Formula; Space group; Method; Density of states at the Fermi level with spin-orbit coupling [per eV per atom]
Ce3La2N6Pu; C2/m; r2SCAN meta-GGA; 0.74